{"compound": "H3PO4-aided aqueous reaction of water with the SiCN model cluster SiF3-N(CH3)2 that breaks the Si–N bond", "system": "3 added explicit waters, c(etchant) = 1 mol/L, along the associative path", "method": "ωB97M-V/SMD//B3LYP-D4", "remark": "this method missed its lab check", "electronic energy of the pre-reaction complex with respect to the separated reactants [kJ mol⁻¹]": -31.0, "electronic energy of the first saddle point (Si–O bond making with H transfer) relative to the separated-reactant asymptote [kJ mol⁻¹]": -16.9, "electronic energy of intermediate 1 (adduct) referenced to the infinitely separated reactants [kJ mol⁻¹]": -126.1, "electronic energy of TS2 (Si–O bond formation) relative to separated reactants [kJ mol⁻¹]": -99.5, "relative electronic energy of the second intermediate (adduct, separated reactants set to zero) [kJ mol⁻¹]": -153.4, "E_rel(TS3) vs. separated reactants, Si-O breaking, 2 H transferred [kJ mol⁻¹]": -84.4}
{"compound": "amorphous InGaZnO_x (In/Ga/Zn molar ratio 10/1/1)", "system": "O atom (bonded to 2 In and 1 Ga; 3.08 Å from the defect) at an O vacancy with one H 2.7 Å away (charge -1; as H on metal; the missing O was bonded to 3 In; the metals nearest to the vacant site are Ga at 1.6 Å, In at 2.1 Å, In at 2.1 Å, In at 2.2 Å and In at 3.9 Å)", "method": "r²SCAN", "remark": "such values missed their lab check; a learned potential made the glass; it may ionize in a larger cell; metals trap two of the electrons, and in HSE06 such forms are almost never as stable as charge +1", "¹⁷O QCC (C_Q) [MHz]": 5.45, "EFG asymmetry parameter η": 0.64}